Compound, Space group, Theory, m_pol (holes) [m₀]
NbO6SbTi, "P-1, triclinic", DFT (r2SCAN), 3.1
S4SeZn5, "I-4m2, tetragonal", DFT (r2SCAN), 0.84
Bi3LuO6, "R-3, rhombohedral", DFT (r2SCAN), 4.3
AgInSSe, "Cc, monoclinic", r²SCAN+rVV10 and r²SCAN, 0.47
BaS3SrZn, "Pnma, orthorhombic", r²SCAN+rVV10 and r²SCAN, 2.3
Y4OsBr4, C2/c, r²SCAN+rVV10 and r²SCAN, 5.0
AgIn5Te4Se4, P-42m, r²SCAN+rVV10 and r²SCAN, 1.0
O3-NaO2Rh, "R-3m, rhombohedral", DFT (r2SCAN), 10
As3Be2PSi2, "C2, monoclinic", DFT (r2SCAN), 0.39
ZnPdTeO6, P-31c, DFT (r2SCAN), 10
Ca3Mg2Cu2P4, P-3m1, DFT (r2SCAN), 0.35
B-O5Ta2, -, DFT (r2SCAN), 14
BiNbO4, "I41/a, tetragonal", DFT (r2SCAN), 3.5
Mg2N4SrW, "Pmn21, orthorhombic", DFT (r2SCAN), 3.4
Ni(SeO3)2, P21/c, r²SCAN+U, 4.1
CaHfS6Sc2, "R3, rhombohedral", DFT (r2SCAN), 0.93
Ga2SnTe, I-42d, r²SCAN+rVV10 and r²SCAN, 0.26
GaMgS4Y, "Imma, orthorhombic", DFT (r2SCAN), 1.6
AgInS4Si, "I-4, tetragonal", DFT (r2SCAN), 1.5
Pm2O3, P-3m1, DFT (r2SCAN), 3.4
MgScSe4Y, "Imma, orthorhombic", r²SCAN+rVV10 and r²SCAN, 1.2
AlCuSeTe, "I212121, orthorhombic", DFT (r2SCAN), 0.83
Ag2In2STe3, "C2, monoclinic", r²SCAN+rVV10 and r²SCAN, 0.32
BCuS2, "I-42d, tetragonal", DFT (r2SCAN), 1.0